BaCaAl4O8 [Pm, #6]; rigid-ion Morse (force field); ω_max(Γ) of the simulation cell: 825.6 cm^-1; ΔE_mix vs. P21/m CaAl2O4 and P21/m BaAl2O4: 35.55 meV atom⁻¹
Hf4NiPd7Sn4 [P-43m, #215]; PET-OMat-S (machine-learned potential); ω_max(Γ) of the simulation cell: 168.2 cm^-1
PbSnSTe [Pmm2, #25]; SG4; ω_max(Γ) of the simulation cell: 188.7 cm^-1
CoMg4 [Pm-3m, #221]; DFT-PBEsol; ω_max(Γ) of the simulation cell: 394.9 cm^-1; ν_VRH: 0.356
Sr2HfZrO6 [Fm-3m, #225]; DFT-PBEsol; ω_max(Γ) of the simulation cell: 863.1 cm^-1
Sc3AlGe2Se2 [I4/mmm, #139]; SevenNet-0 (machine-learned potential); ω_max(Γ) of the simulation cell: 340.0 cm^-1
Ba2CaPbTi4O12 [Fmm2, #42]; DFT-PBEsol; ω_max(Γ) of the simulation cell: 776.0 cm^-1
Cs3K3H4F2 [C2, #5]; PET-MAD-S 1.6 (machine-learned potential); ω_max(Γ) of the simulation cell: 750.8 cm^-1
Pt4SeS3O16 [Imm2, #44]; SevenNet-0 (machine-learned potential) (remark: doubtful: it relaxed to a cell whose proportions differ from the given one's by over 8%); ω_max(Γ) of the simulation cell: 988.0 cm^-1; ΔE_mix vs. Cmcm PtSeO4 and Cmcm PtSO4: -1.211 meV atom⁻¹
AgPdPb8 [C222]; EAM (force field); ω_max(Γ) of the simulation cell: 121.6 cm^-1
Cs2Hg2Br2ICl3 [Pm, #6]; DFT-PBEsol; ω_max(Γ) of the simulation cell: 238.5 cm^-1
LaCrCl3F3 [Fmm2]; MACE-MPA-0 (machine-learned potential); ω_max(Γ) of the simulation cell: 503.4 cm^-1
Ag3AuSn4Sb4 [P-43m, #215]; DFT-HSE06; ω_max(Γ) of the simulation cell: 115.6 cm^-1; ΔE_mix vs. F-43m AgSnSb and F-43m AuSnSb: -1.02 meV atom⁻¹
gamma-CuCl; GFN1-xTB (tight binding); ω_max(Γ) of the simulation cell: 248.8 cm^-1
Zn4Hg4TeSSe6 [Pm]; DFT-PBEsol; ω_max(Γ) of the simulation cell: 285.5 cm^-1; ΔE_mix vs. R3m Zn2Hg2SSe3 and R3m Zn2Hg2TeSe3: 1.549 meV atom⁻¹
Sr2AgSbO6 [I4/m, #87]; DFT-PBEsol; ω_max(Γ) of the simulation cell: 671.6 cm^-1